Computed values

monoclinic HfO2 (P21/c, no. 14), point defect Mo_Hf, charge -2, spin 1, about C1 symmetry, nucleus: Hf with 7 O at 2.03 to 2.25 Å, 3.16 Å from the atom with the most spin by r2SCAN on HSE06 geometries (remark: hardly checked against measurements for such a metal; this charge is never the stable one; the isotropic part lacks core polarization) => isotropic ¹⁷⁷Hf hyperfine coupling a 12.5 MHz, axial ¹⁷⁷Hf hyperfine coupling b (A∥ = a + 2b) 0.26 MHz